First-principles data

crystal, space group, case, theory, remark, result
C14 Laves phase Os2Gd, -, "V(Os)^{0} center (site 2 of 2), simulation box of 36 atoms", DFT-PBEsol, -, density of states N(E) averaged over approximately EF ± 0.4 eV 0.939 states/eV per atom; spin polarization near EF 0.26 %; total spin magnetic moment of the cell 82.34 μB; max. atomic spin moment ms 7.013 μB
SnGaBaH(11-20) slab, P3m1, film thickness 11.3 Å, HISS+SOC, -, E_vac − E_CBM 3.25 eV
WC-type niobium nitride, P-6m2, "Re(Nb) center, 1/18 substitution", MS-B86bl, doubtful: it includes the strain energy of another functional's geometry, substitution energy 3.31 eV
Zn2YBaGe2, -, "(11-20) slab, about 8 Å thick, orientation given in the ordered crystal's axes, with lithium in place of the outermost zinc", DFT-PBEsol, -, avg. NN distance rNN 2.699 Å; separation of the outermost nuclei along the surface normal 7.331 Å; substituent–host NN distance in the slab 2.506 Å
Cs2U2O7 (cesium diuranate), C2/m, "V(O)^{0} center (4-fold site), 33-atom supercell, elemental reference states", MACE-MPA-0 (machine-learned potential), -, formation energy 3.28 eV
Co2FeB4, Immm, -, PBEsol+DMFT, -, highest long-lived on-site d-electron moment in the paramagnetic (PM) phase 0.779 μB; largest instantaneous d-electron local moment 1.858 μB; effective mass enhancement 1.673
Mg2Ni3B, R-3m, "neutral Ni vacancy, 24-atom cell", DFT-r2SCAN, -, average outward breathing displacement of the defect's nearest neighbours -0.004 Å; largest host-atom relaxation distance 0.133 Å
TaHf2S3Te3, -, ultrathin sheet, DFT-HSE06, -, density of states N(E) averaged over approximately EF ± 0.4 eV 0.328 states/eV per atom
V2Mo2STe7, P3m1, "Ta(V) center (6-fold site), 1/6 substitution", rVV10, -, unit-cell parameter a 3.586 Å; lattice parameter c 27.67 Å; mean dopant-site bond length (CN = 6) 2.797 Å; lattice volume change on a per-atom basis 0.714 %
In3MgCa4, R-3m, -, DFT (LDA), -, density of states N(E) averaged over approximately EF ± 0.4 eV 0.529 states/eV per atom
Zr2Ni2Li, P4/mbm, -, DFT-PBEsol, -, density of states N(E) averaged over approximately EF ± 0.4 eV 0.804 states/eV per atom
ZrRb2Br3Cl3, Fmm2, -, MS1, doubtful: the cell and its end members may not have kept one structure, mixing enthalpy with respect to Fm-3m Rb2ZrBr6 and Fm-3m Rb2ZrCl6 2.469 meV per atom